First-principles data

Ca-Y-Pt compound Ca3YPt4 in Pm / r²SCAN / phonon-limited resistivity at 300 K along the most conductive direction (r2SCAN): 9.09 μΩ-cm / ρ_max/ρ_min over crystal directions in r2SCAN: 2.04 / Ziman resistivity ρ_e-ph at T = 77 K (r²SCAN): 2.37 μΩ-cm / phonon-limited temperature coefficient of resistivity α (r2SCAN, 300 K): 0.348 % per K / Drude mean free time of electrons at 300 K from the r2SCAN functional: 31.1 fs / r2SCAN plasma frequency: 3.64 eV
Ag2ZnSiO4 in Pc / HSE06 / calculated direct band gap: 2.30 eV / calculated band gap with SOC: 2.17 eV / mass per unit volume: 5.87 g cm⁻³ / energy above the lowest-energy combination of other phases: 12 meV per atom